DFT results

| compound | symmetry | case | experimental value | functional | result |
|---|---|---|---|---|---|
| CeRhGa | Pnma | (101) surface | - | r²SCAN | E_surf 0.96 J/m² |
| orthorhombic Y2SbS | Pnma | face: (1 0 1) | - | PBEsol | surface energy γ of the (101) face with its energetically favored termination 0.92 J/m² |
| cubic LaY3O6 | Ia-3 | - | - | r2SCAN+rVV10 | particle elongation (Gibbs–Wulff construction) 1; particle flatness (Wulff model) 1; mean surface energy of the equilibrium morphology 1.09 J/m²; formation energy of a 5-nanometer particle -3.695 eV atom⁻¹; ECS sphericity 0.848 |
| orthorhombic HfTi2Sn | Cmcm | - | - | r²SCAN | calculated band-gap energy 0.00 eV |
| tetragonal ZnInGaS4 | I-4 | - | - | r2SCAN+rVV10 | atomic volume 22.3 Å3/atom |
| monoclinic Na2NiSnO4 | P2/m | - | - | r2SCAN+U | largest local moment 1.70 μB; saturation magnetisation μ_0M_s 0.00 T; lowest energy among non-FM spin configurations, referenced to FM -3 meV per magnetic atom |
| rhombohedral La3MoO6(21-34) surface | R-3 | - | - | r2SCAN+U | E_surf 1.00 J/m² |
| SrIn2O4 | Pnma | - | band gap = 3.6 eV (tunnel structure) | G0W0 with spin-orbit coupling | calculated band-gap energy 3.94 eV |